DFT results

## BiIrO4, slab cut parallel to the (001) plane, ≈7-Å-thick layer with the outermost Bi substituted by Sb, indices in the ordered crystal's lattice basis
PBEsol results
net moment: 0.03 μB per atom

## FeLuNO (1 1 0) surface (P4/mmm), d_slab = 9.2 Å
vdW-DF results
net moment: 0.98 μB per atom

## CoRuScZr (P4mm)
PBEsol results
remark: doubtful
net moment: 0.04 μB per atom

## Al3Fe2Ir (1 1 0) surface (P4/mmm), d_slab = 8.2 Å
HSE03 results
net moment: 0.87 μB per atom

## half-Heusler MnPtSn (F-43m)
PBEsol results
net moment: 1.20 μB per atom
measured: saturation moment per atom = 1.17 μB (ground state)

## CoRu5 (10-10) surface (R32), d_slab = 8.0 Å
PBEsol results
net moment: 0.14 μB per atom

## MnAuAg (I4mm), (110) surface, 11.8 Å film
PBEsol results
net moment: 1.38 μB per atom

## Ce6MgSn (P4/mmm)
PBEsol+SOC results
net moment: 0.46 μB per atom

## Co3Pt2Ni4 (C2/m), (100) surface, 11.4 Å film
HSE06 results
remark: doubtful: the cells may be in different spin or electronic states, so their differences needn't come from the stated change
net moment: 1.18 μB per atom

## beta-Co2As2O7 (C2/m), (110) surface, 5.0 Å film
PBEsol results
net moment: 0.55 μB per atom

## IrCo8 (I4/mmm), (001) surface, 3.5 Å film
PBEsol results
net moment: 1.71 μB per atom

## Cu3NiPt2, slab cut parallel to the (001) plane, ≈11-Å-thick layer with the outermost Cu substituted by Fe, indices in the ordered crystal's lattice basis
r2SCAN results
net moment: 0.78 μB per atom